With rev-vdW-DF2, we obtain for SiHF3/ZrSi2(021) (c < a < b setting, Si-terminated) (remark: this method missed its lab check) an Ead (negative = bound) of -0.21 eV and a ΔE_form with HF, SiH4 and H2 gases as the energy reference of -4.12 eV.

With rev-vdW-DF2//r2SCAN+rVV10, we obtain for Cl2 on Si(111) terminated by one Cl atom per surface Si atom (coverage 0.87 × 10¹⁴ cm⁻², molecular state) (remark: not checked against measurements) an energy of adsorption, negative when adsorption is favorable of -0.15 eV.

With rev-vdW-DF2, we obtain for Si3H8 adsorbed on the N(CH3)2-precovered Si-terminated TaSi2(10-12) surface (3.9 N(CH3)2/nm²) (in-plane cell area 1.53 nm²) (remark: this method missed its lab check on clean surfaces; an adsorbed state may be short-lived; it may split as it lands) an Ead (negative = bound) of -0.44 eV.

With r2SCAN+rVV10//rev-vdW-DF2, we obtain for Co(Me-amd)2 adsorbed on Si-terminated CoSi2(111) precovered with 6.1 Co per nm² (1.49 nm² cell, Me-amd: N,N'-dimethylacetamidinate) (remark: the same calculation in rev-vdW-DF2 missed its lab check on clean surfaces; may include the slab's own magnetism; may be bound too weakly, as this method favours another spin) an Ead (negative = bound) of -4.05 eV.

With rev-vdW-DF2, we obtain for CH3Br_ads on tungsten (110) (remark: this method missed its lab check) an Ead (negative = bound) of -0.86 eV and a ΔE_form with CH4, HBr and H2 gases as the energy reference of -0.10 eV.

With rev-vdW-DF2, we obtain for Si3H8 adsorbed on Si-terminated C54-TiSi2(111) precovered with 3.9 (Cp) per nm² (1.82 nm² cell) (remark: this method missed its lab check on clean surfaces; it may split as it lands; the layer has a lower arrangement that the search missed) an Ead (negative = bound) of -0.45 eV.

With optB88-vdW//rev-vdW-DF2, we obtain for AlI3 adsorbed on Al/Ni-terminated NiAl(110) precovered with 8.5 CO per nm² (0.94 nm² cell) (remark: the same calculation in rev-vdW-DF2 missed its lab check on clean surfaces) an Ead (negative = bound) of -0.74 eV.

Calculations on hexafluoroacetylacetone (enol) adsorbed on bare TiN(111), ending in Ti (coverage 1.08 × 10¹⁴ cm⁻², molecular state) with r2SCAN+rVV10 (remark: this method missed its lab check; the slab's magnetism is unchecked; the slab's magnetism is probably much exaggerated; at best metastable, as a reacted form is lower in r2SCAN+rVV10) yield an energy of adsorption, negative when adsorption is favorable of -5.24 eV.

With r2SCAN+rVV10//rev-vdW-DF2, we obtain for MoO2I2 adsorbed on Mo(110) precovered with 5.3 I per nm² (1.12 nm² cell) (remark: the same calculation in rev-vdW-DF2 missed its lab check on clean surfaces; the layer rearranges into a higher form than its reference, and a lower one may exist) an Ead (negative = bound) of -3.70 eV.

Calculations on TaF5 adsorbed on the C2H5-precovered Al-terminated Al3Ta(110) surface (5.0 C2H5/nm²) (in-plane cell area 1.4 nm²) with optB88-vdW//rev-vdW-DF2 (remark: the same calculation in rev-vdW-DF2 missed its lab check on clean surfaces; the layer rearranges into a higher form than its reference, and a lower one may exist) yield an Ead (negative = bound) of -0.83 eV and an E_ads − E_ads(clean surface), positive if weaker of 1.51 eV.

With rev-vdW-DF2, we obtain for SiH3N(CH3)2/CO-covered tetragonal MoSi2(112) (Si-terminated, 8.1 CO/nm²) (in-plane cell area 1.24 nm²) (remark: this method missed its lab check on clean surfaces; the surface itself rearranges; the layer rearranges into a lower form than its reference; the layer has a lower arrangement that the search missed; may include a further rebuilding of the surface) an Ead (negative = bound) of -0.40 eV.

Calculations on CH3OH* on Hf/N-terminated HfN(100) with rev-vdW-DF2 (remark: this method missed its lab check) yield an Ead (negative = bound) of -0.90 eV and a ΔE_form with CH4, H2O and H2 gases as the energy reference of 0.28 eV.